Simulation summary

Within HSE06 on r2SCAN geometries, an O atom (bonded to 1 Ga and 3 Zn; 2.77 Å from the defect) at interstitial H (charge -1; as H on metal; nearest metals Ga at 1.6 Å, Ga at 2.2 Å, Ga at 3.0 Å, Zn at 3.1 Å and Zn at 3.3 Å) in non-crystalline Ga-Zn oxide of metal composition Ga:Zn = 1:1 (remark: such values missed their lab check; a learned potential made the glass; usually not the lowest form at this charge) is found to have an oxygen-17 quadrupolar coupling C_Q of -1.12 MHz.

Within ωB97M-V//PBE0-D3(BJ) in PySCF, the gas-phase reaction TiMe4 + H2O → TiMe3(OH) + CH4 (remark: not checked against measurements) is found to have an enthalpy of reaction at 298 K of -176.3 kJ/mol.

As on the P site in B3 AlP (neutral, defect concentration 1 × 10²⁰ cm⁻³) was studied in PBEsol (partly with r2SCAN force constants) + T-matrix and Boltzmann transport (remark: the same calculation in r2SCAN missed its lab check), where its lattice thermal conductivity (T = 300 K, boundary mean free path Λ_b = 20 nm) equals 10.2 W/(m·K), its lattice thermal conductivity (T = 300 K, boundary mean free path Λ_b = 100 nm) equals 20.8 W/(m·K) and its lattice thermal conductivity (T = 300 K, boundary mean free path Λ_b = 1000 nm) equals 35.7 W/(m·K).

Within PBEsol + a wind-force scattering model, the jump of one solute Ta atom into a neighboring Ir vacancy in Ir (Fm-3m, cubic) (2.72 Å hop along (0, 0.5, 0.5) in fractional coordinates) (remark: the same calculation in r2SCAN missed its lab check; its sign is often wrong in transition metals) is found to have a wind effective valence times resistivity, K, with the current parallel to the atomic jump (negative sign for a wind force along the electron flow) of 122 micro-ohm cm.